formula	symmetry	functional	remark	result
monoclinic Rb3TlNp2Se6	C2/m, No. 12	r2SCAN+rVV10	-	absolute local spin moment on Np including SOC 2.84 μB
orthorhombic Li2Mg3F8	Cmce, No. 64	r2SCAN	-	conduction-band density-of-states effective mass 0.60 mₑ; effective density of states for electrons at T = 300 K 1.2e+19 cm⁻³; energy distance from the lowest conduction band to the next 1.95 eV; effective hole mass 6.0 mₑ; m*_DOS,h 11 mₑ; effective density of states in the valence band at 300 K 9.6e+20 cm⁻³
In2TiO5	Pnma	r2SCAN	-	bulk modulus divided by modulus of rigidity 2.25; longitudinal speed of sound 6.84 km/s; transverse acoustic velocity 3.62 km/s; vm 4.04 km/s; Debye temperature θD 527 K; minimum lattice thermal conductivity 1.5 W/(m K)
CaYPd2Si4	Amm2	r2SCAN	-	reflectance (λ = 450 nm) 40 %; reflectance (λ = 550 nm) 45 %; reflectance (λ = 633 nm) 45 %; reflectance (λ = 650 nm) 44 %
tetragonal ScCoGa5	P4/mmm, No. 123	r2SCAN	-	bare conduction-electron plasma energy Ep 4.74 eV; lowest principal unscreened plasma frequency 3.70 eV; energy of the lowest-lying plasmon 15.03 eV; percentage of solar radiation absorbed by an opaque slab 43 %; luminous transmittance of a 10 nm thick film 16 %; width of the hyperbolic frequency range 0.00 eV
Na2In2Te3Se	C2	HSE06	-	calculated Eg 2.14 eV
hexagonal HfBe5	P6/mmm, No. 191	r2SCAN	-	second-order elastic constant C11 267 GPa; second-order elastic constant C12 89.4 GPa; second-order elastic constant C13 50.6 GPa; second-order elastic constant C33 292 GPa; second-order elastic constant C44 174 GPa
orthorhombic HfFeB4	Cmmm, No. 65	r2SCAN	-	second-order elastic constant C11 622 GPa; second-order elastic constant C12 112 GPa; second-order elastic constant C13 80.2 GPa; second-order elastic constant C22 589 GPa; second-order elastic constant C23 92.6 GPa; second-order elastic constant C33 387 GPa
monoclinic BaAl3Ge2	C2/m, No. 12	r2SCAN	-	ΔEf -0.31 eV atom⁻¹
hexagonal FrNiI3	P6_3/mmc, No. 194	r2SCAN+U+rVV10	-	ΔEf -0.88 eV atom⁻¹
trigonal LiAcPt2Si2	P-3m1, No. 164	r2SCAN	-	electronic density of states at the Fermi level N(EF) 0.35 per eV per atom
Hf2Mn3Ir	R-3m	r2SCAN	metallic, and in good metals electrons carry most of the heat	bulk modulus divided by modulus of rigidity 1.57; longitudinal speed of sound 4.56 km/s; transverse acoustic velocity 2.68 km/s; vm 2.97 km/s; Debye temperature θD 351 K; minimum lattice thermal conductivity 0.87 W/(m K)